PBEsol run on Ge2NaO6Y [P4/mmm], at a pressure of 16 GPa finished: cell parameter a = 3.638 Å, lattice parameter c = 7.376 Å, mass per unit volume = 6.007 g cm⁻³, ⟨dNN⟩ = 1.964 Å, smallest first-neighbour distance of sodium = 2.573 Å, largest Na–ligand distance in the first coordination shell = 2.728 Å
r²SCAN run on C2MoNb [Pmm2], under biaxial strain of -0.5% in the (001) plane finished: cell parameter a = 2.832 Å, cell length b = 2.969 Å, lattice parameter c = 5.180 Å, mass per unit volume = 8.115 g cm⁻³, ⟨dNN⟩ = 2.207 Å, smallest first-neighbour distance of carbon = 2.184 Å
PBE run on δ-HfN finished: cell parameter a = 4.549 Å, mass per unit volume = 13.58 g cm⁻³, ⟨dNN⟩ = 2.274 Å [expt.: a = 4.5 Å (NaCl type), density = 13.9 g/cm³ (cubic)]
PBE run on Hf2N6TaZr3 [P3m1] finished: cell parameter a = 3.139 Å, lattice parameter c = 16.49 Å, mass per unit volume = 10.57 g cm⁻³, ⟨dNN⟩ = 2.257 Å
PBE+U run on BaCoMnF7 [C2] finished: cell parameter a = 10.87 Å, cell length b = 9.971 Å, lattice parameter c = 5.814 Å, lattice angle β of the conventional cell = 117.7 °
LDA run on FeLi2Ni3O8 [R-3m], under biaxial strain of +2.25% in the (0001) plane finished: cell parameter a = 5.731 Å, lattice parameter c = 13.41 Å, mass per unit volume = 4.880 g cm⁻³, ⟨dNN⟩ = 1.878 Å, smallest first-neighbour distance of oxygen = 1.865 Å, largest O–ligand distance in the first coordination shell = 1.948 Å
PBE run on hexagonal Si2W, under biaxial strain of +2.4% in the (0001) plane finished: cell parameter a = 4.726 Å, lattice parameter c = 6.541 Å, mass per unit volume = 9.451 g cm⁻³, ⟨dNN⟩ = 2.565 Å, smallest first-neighbour distance of tungsten = 2.579 Å, largest W–ligand distance in the first coordination shell = 2.756 Å [expt.: unstrained Si2W (CrSi2 type (C40), P6222): density = 10.12 g/cm³ (X-ray density); unstrained Si2W (hexagonal C40, P6222): a = 4.61, c = 6.415 Å (metastable phase)]
PBEsol run on fluorite-type Al2Cu [Fm-3m], Fm-3m starting geometry finished: cell parameter a = 5.738 Å, mass per unit volume = 4.131 g cm⁻³, ⟨dNN⟩ = 2.485 Å, minimum distance from Cu to any other atom = 2.485 Å [expt.: Al2Cu (θ, tetragonal, I4/mcm): density = 4.34 g/cm³]